With rev-vdW-DF2, we obtain for the band of the Si-H stretch of SiH2 bonded to two Si (the lower in wavenumber of 2 such; one mode per cell) at the reacting site before the step Cl* + H* → HCl(g) (with both atoms from the first of two neighbouring top atoms that aren't dimerised (SiH-Cl and SiH-H); each site atom also has an outer H) on otherwise H-covered Si(001)-2×1 (2.4 nm² cell) a mean length of the stretching bonds of 1.504 Å.